Simulation summary

α-cristobalite SiO2(101) with 4.9 single silanols per nm², C atom (in a molecule with no bond to the surface; bonded to H, 2 C and Ru; C-C 1.41 to 1.42 Å, C-Ru 2.22 Å; one of 6 alike) of intact adsorbed (benzene)(1,3-cyclohexadiene)ruthenium, coverage 0.61 per nm² | r2SCAN ΔSCF on r2SCAN+rVV10 geometries (remark: not checked against measurements) | core-level C 1s binding-energy shift (relative to C bonded to H, 2 C and Ru in gaseous Ru(C6H6)(chd), a mean over 6 such atoms): 0.06 eV | initial-state part of the C 1s shift (relative to C bonded to H, 2 C and Ru in gaseous Ru(C6H6)(chd), a mean over 6 such atoms): 0.56 eV | final-state (screening) part of the C 1s shift (relative to C bonded to H, 2 C and Ru in gaseous Ru(C6H6)(chd), a mean over 6 such atoms): -0.50 eV
bare a-HfO2 surface, C atom (in C2H3O2; bonded to 2 O and C) of reacted acetic acid (split into C2H3O2 (on Hf) and H (on O)), 0.84 nm⁻² coverage | r2SCAN ΔSCF on r2SCAN+rVV10 geometries (remark: not checked against measurements; one small patch, and a learned potential made the glass; other products may be lower; less sure, as electrons probably drifted into a level that the hole pulls down) | core-level C 1s binding-energy shift (relative to C bonded to 2 O and C in gaseous AcOH): -1.33 eV | final-state (screening) part of the C 1s shift (relative to C bonded to 2 O and C in gaseous AcOH): -1.64 eV
adsorbate-free Ru(0001), C atom (bonded to 3 H and N; one of 4 alike) of intact adsorbed Zr(NEtMe)4, 0.63 nm⁻² coverage | PBEsol ΔSCF on r2SCAN+rVV10 geometries (remark: not checked against measurements) | core-level C 1s binding-energy shift (relative to C bonded to 3 H and N in gaseous Zr(NEtMe)4, a mean over 4 such atoms, after adding the adsorbate-free surface's work function): -0.31 eV
(0001)-oriented β-Si3N4 with surface concentrations of 6.0 × 10¹⁴ NH2/cm² and 6.0 × 10¹⁴ NH/cm², C atom (in C8H21N3Ta; bonded to N and 3 C) of the adsorbed product of the step N-Ta(NtBu)(NEt2)2* + NH3 → N-Ta(NtBu)(NH2)(NEt2)* + HNEt2 (earlier: Ta(NtBu)(NEt2)3 binds at N-H and loses NEt2 as HNEt2), 0.67 nm⁻² coverage | PBEsol ΔSCF on r2SCAN+rVV10 geometries (remark: not checked against measurements; the product may have lower forms) | core-level C 1s binding-energy shift (relative to C bonded to N and 3 C in gaseous Ta(NtBu)(NEt2)3): -0.67 eV